Calculated properties

With HSE06, we obtain for an arsenic-on-gallium antisite in zinc-blende GaAs (charge +1, spin 1/2, about Td symmetry, nucleus: As with 3 Ga at 2.47 to 2.48 Å and 1 As at 2.54 Å, with the most spin, mean of 4 alike) (remark: the isotropic part lacks core polarization; in a test radical the isotropic part was over 25% off the all-electron value) an isotropic ⁷⁵As hyperfine coupling a of 151 MHz and an axial ⁷⁵As hyperfine coupling b (A∥ = a + 2b) of 55.6 MHz.